Simulation summary

Q: What does HSE06 give for Ru3Nb (space group P63/mmc) (remark: doubtful: it includes the strain energy of another functional's geometry)?
A: The energy of formation is -0.19 eV per atom.

Task: estimate the HSE06 result for Ni2TiSiGe (space group I4mm) (superlattice period 1 + 1) (remark: doubtful: it includes the strain energy of another functional's geometry).
Answer: energy of formation -0.53 eV per atom

Task: estimate the LAK result for TiZrSiGe (space group Pmmm) (superlattice period 1 + 1).
Answer: energy of formation -0.39 eV per atom

Task: estimate the r2SCAN result for HgGeBiSb (space group P-4) (superlattice period 2 + 2).
Answer: energy of formation 0.14 eV per atom